Al$_{2}$Se$_{3}$S$_{2}$ (space group Cm), on the lattice of Ga2Se3S2; PBEsol+D3 (remark: doubtful); hole mass (harmonic mean over directions): 2.490 m_e